* amorphous SiO2 with 4.1 OH per nm², trimethoxy(phenyl)silane adsorbed, 1.45 nm² cell, gas at 10 Pa: transition-state theory on r2SCAN+rVV10 (remark: not checked against measurements; one patch of a glass that a learned potential made; the slab has a lower form) log10 of the equilibrium fractional coverage by the intact molecule, ignoring reactions (250 °C) -2.8
* clean W(110) surface, (cyclopentadienyl)tris(dimethylamido)hafnium adsorbed on a full inhibitor layer of 1,3-dimethylimidazol-2-ylidene (bound by IMe → C5H7N2* + ½ H2; 3.4 per nm²), less one molecule per cell,, supercell area 1.48 nm², p_gas = 10 Pa: transition-state theory on rev-vdW-DF2//r2SCAN+rVV10 (remark: not checked against measurements; its electronic state is in doubt; with estimated vibrations) log10 of the equilibrium fractional coverage by the intact molecule, ignoring reactions (250 °C) -8.2